Calculations on LaYO4 [Cm] with MACE-MPA-0 (machine-learned potential) yield a lowest zone-center optical phonon frequency (negative if imaginary) of 104.5 cm-1. Calculations on a two-dimensional crystal of monoclinic Pd2SeS3 [No. 7] (3L) with rVV10 yield a cleavage energy Ecl of 0.55 J m-2. Calculations on orthorhombic vanadium(IV) oxide(100) [No. 63] (8.4 Å thick layer) with r2SCAN meta-GGA yield a net spin moment of 0.33 μB per atom. Calculations on tetragonal CoTiGe2(100) [No. 129] (5.5 Å thick layer) with r2SCAN+rVV10 yield a theoretical VBM–CBM gap of 0.00 eV.